hydrogen-passivated Si(100)-2×1 surface with one H bonded to each dimer Si atom, reaction Si-H* + AlCl3 → Si-Cl* + AlHCl2 (ligand's swap with surface hydrogen), 1.18 nm² supercell
functional: HSE06-D3(BJ)//r2SCAN+rVV10 with a ωB97M-V cluster correction
remark: not checked against measurements
initial-state adsorption energy ΔE_ads (negative if energetically favourable): -0.83 eV
energy of the separated products relative to the separated reactants: 0.51 eV
pre-desorption reaction energy E_rxn (vs. separated reactants): -0.45 eV
energy required to desorb the gaseous product: 0.96 eV